DFT results

With DFT-PBEsol, we obtain for the copper oxide Cu2O (Pn-3m, No. 224) (under uniaxial strain of +1.5% in the [111] direction) (remark: without LO-TO splitting) a highest-frequency Γ mode without LO–TO splitting of 665 cm^-1. Experiment gives unstrained Cu2O (Pn-3m) a highest zone-centre phonon of 79 meV (Γ4- (Γ15-) mode).

Calculations on ScB7N8 (Amm2, No. 38) with PBE+D3(BJ) yield a theoretical density of 2.518 g/cc, a nearest-neighbor distance averaged over all atoms of 1.479 Å, a lattice parameter along the a axis of 2.572 Å, a cell parameter along the b axis of 12.75 Å, a c-axis length of 9.363 Å and an average distance from the Sc site to its 3 nearest neighbors of 1.874 Å.

With DFT (LDA), we obtain for AsBNP (P3m1, No. 156) a DOS within ~0.2 eV of EF of 0.411 states/eV per atom and an average electron speed at the Fermi level of 3.882 10⁵ m/s.

With DFT-PBEsol, we obtain for HgMnSSe (P3m1, No. 156) (remark: not the ground state) a formation enthalpy of -0.22 eV per atom.

Calculations on ordered Ga0.875Al0.125P (P3m1, No. 156) ((0001)-plane biaxial strain: -2%) with DFT-PBEsol yield a strain component in the direction normal to (0001) of 0.833 %.

Calculations on Ca2ZrTiO6 (P4/mmm) with SevenNet-0 (machine-learned potential) yield a minimum optical phonon frequency ω_min at the Γ point (imaginary modes negative) of -214.8 cm^-1.

Calculations on the barium zirconium titanium oxide Ba3ZrTi2O9 (P4mm, No. 99) ((001)-plane biaxial strain: -1.2%) with CHGNet 0.3.0 (machine-learned potential) yield a volume of 14.0 A^3/atom.

With PW91, we obtain for the strontium hafnium tin oxide Sr2HfSnO6 (P4/m, No. 83) a hole effective mass mh* harmonically averaged over directions of 1.129 m0.

With DFT (LDA), we obtain for intermetallic TiCu (P-6m2, No. 187) a density of states at the Fermi level of 1.107 states/eV per atom and an average electron speed at the Fermi level of 2.912 10⁵ m/s.

Calculations on κ-AlCo3C with DFT-PBE yield a formation enthalpy of -0.22 eV per atom.

Calculations on the yttrium scandium indium nitride YScIn2N4 (Pm, No. 6) (under biaxial strain of +3% in the (001) plane, other dimensions fixed) with LAK yield a calculated bandgap of 1.59 eV.

With HSE06@PBE, we obtain for trigonal GeSb4Te7 (under biaxial strain of +2% in the (0001) plane, other dimensions fixed) (remark: doubtful: the step to a band edge, which was taken from another method's bands, may not hold here) a calculated lowest direct band-gap energy E_dir of 0.265 eV.